formula & space group & theory & result \\
\hline
Mo3WTi2C6 & P-3m1 & PBEsol & bulk elastic modulus 333 GPa \\
Mg2PtGaO6 & R3 & optB86b-vdW & density of states within about 0.2 eV of the Fermi energy 0.514 states/eV per atom \\